Computed values

Q: What does r2SCAN+rVV10 give for the Ti(0001)/FeB-structured TiSi(001) interface (remark: this method failed its lab check)?
A: The Young–Dupré contact angle is 46 °.

Q: What does r2SCAN+rVV10 and r2SCAN give for ordered Ba0.8Ca0.2S in R-3m, No. 166?
A: The m_pol (holes) is 2.3 mₑ.

Q: What does r2SCAN with spin–orbit coupling give for CoPd4Au in Pmmm, No. 47?
A: The magnetocrystalline anisotropy constant is 2.05 MJ/m³, the MAE is 1.1 meV per magnetic atom, the anisotropy field Ba is 13 T, the magnetic hardness parameter is 3.96 and the theoretical maximum energy product is 33 kJ/m³.

Task: estimate the r2SCAN meta-GGA result for Ni4IrPd in P4/mmm.
Answer: iridium electric field gradient (Vzz) 2.25 ×10²¹ V/m², Ir-site field-gradient asymmetry parameter 0.00, Ir quadrupolar coupling magnitude 44.3 MHz and highest Ir NQR frequency 22.2 MHz